Simulation summary

[r2SCAN+rVV10] bare bixbyite In2O3(111), reaction In* + 3 HCl(g) + DME(g) → In vacancy holding 3 H + InCl3(DME)(g) (DME = 1,2-dimethoxyethane) at a top In atom (originally bonded to 5 O), 1.78 nm² cell (remark: not checked against measurements; the last uptake includes an O atom's return to its site): energy of the overall reaction per atom removed = -2.62 eV
[HSE06-D3(BJ)//r2SCAN+rVV10] β-ZrF4 (100) surface, reaction Zr* + 4 F* + 3 HBr(g) → Zr vacancy + ZrFBr3(g) + 3 HF(g) at a top Zr atom (originally bonded to 6 F), lateral cell area of 1.54 nm² (remark: r2SCAN+rVV10 missed its lab check on which materials etch): energy of the overall reaction per atom removed = 3.43 eV
[r2SCAN+rVV10] Al2O3(s) [R-3c], etch reaction 1/2 Al2O3(s) + 3 HCl(g) + pyridine(g) → AlCl3(py)(g) + 1.5 H2O(g) (py = pyridine): energy of the overall reaction per atom removed = -0.30 eV
[ωB97M-V//r2SCAN+rVV10] HfF4(s) [C2/c], etch reaction HfF4(s) + Hhfac(g) → HfF3(hfac)(g) + HF(g) (remark: only r2SCAN+rVV10 has a lab check's verdict): energy of the overall reaction per atom removed = 2.60 eV
[rev-vdW-DF2//r2SCAN+rVV10] fluorinated monoclinic ZrO2(-111), with 18.0 F per nm², reaction Zr* + 4 F* + 3 CH3OH(g) → Zr vacancy + ZrF(OCH3)3(g) + 3 HF(g) at a top Zr atom (originally bonded to already come out onto the surface, 6.4 Å from its site, and has 6 F), in a rebuilt form of the surface, 1.33 nm² cell (remark: r2SCAN+rVV10 missed its lab check on which materials etch; the surface has many rebuilt forms, and lower ones may exist; the surface is metastable, as it has a lower form): energy of the overall reaction per atom removed = 3.27 eV
[HSE06-D3(BJ)//r2SCAN+rVV10] (01-12) GaF3 at the fivefold site, reaction Ga* + 3 F* + 3 CH3OH(g) → Ga vacancy + Ga(OCH3)3(g) + 3 HF(g) at a top Ga atom (originally bonded to 5 F), lateral cell area of 2.01 nm² (remark: r2SCAN+rVV10 missed its lab check on which materials etch): energy of the overall reaction per atom removed = 5.01 eV
[RPBE//r2SCAN+rVV10] fluorinated rutile SnO2(110), with 9.3 F per nm², reaction Sn* + 4 F* + 2 Sn(acac)2(g) → Sn vacancy + SnF2(acac)2(g) + 2 SnF(acac)(g) at a top Sn atom (originally bonded to 5 O and 1 F), 1.29 nm² cell (remark: r2SCAN+rVV10 missed its lab check on which materials etch; sensitive to the slab's thickness): energy of the overall reaction per atom removed = 1.29 eV
[RPBE//r2SCAN+rVV10] α-AlF3(11-20), reaction Al* + 3 F* + 2 Hacac(g) → Al vacancy + AlF(acac)2(g) + 2 HF(g) at a top Al atom (originally bonded to 5 F), 1.39 nm² cell (remark: r2SCAN+rVV10 missed its lab check on which materials etch): energy of the overall reaction per atom removed = 1.72 eV
[rev-vdW-DF2//r2SCAN+rVV10] NiCl2(10-14), reaction Ni* + 2 Cl* + 2 H2(g) → Ni vacancy + NiH2(g) + 2 HCl(g) at a top Ni atom (originally bonded to 5 Cl), lateral cell area of 1.44 nm² (remark: r2SCAN+rVV10 missed its lab check on which materials etch; another spin state is close in energy; its electronic state is in doubt): energy of the overall reaction per atom removed = 5.79 eV
[HSE06-D3(BJ)//r2SCAN+rVV10] bixbyite-structure Y2O3(111) fluorinated to 3.1 F per nm², reaction Y* + 3 F* + Al(CH3)3(g) → Y vacancy + YF2(CH3)(g) + AlF(CH3)2(g) at a top Y atom (originally bonded to 3 O and 3 F), lateral cell area of 1.94 nm² (remark: r2SCAN+rVV10 missed its lab check on which materials etch): energy of the overall reaction per atom removed = 9.13 eV
[HSE06-D3(BJ)//r2SCAN+rVV10] β-ZrF4(-111), reaction Zr* + 4 F* + 2 Sn(acac)2(g) → Zr vacancy + ZrF2(acac)2(g) + 2 SnF(acac)(g) at a top Zr atom (originally bonded to 6 F), 1.80 nm² cell (remark: r2SCAN+rVV10 missed its lab check on which materials etch): energy of the overall reaction per atom removed = 1.54 eV
[ωB97M-V//r2SCAN+rVV10] bare wurtzite ZnO(10-10), reaction Zn* + 2 HCl(g) + 2 CO(g) → Zn vacancy holding 2 H + ZnCl2(CO)2(g) at a top Zn atom (originally bonded to 3 O), 1.34 nm² cell (remark: not checked against measurements): energy of the overall reaction per atom removed = -1.50 eV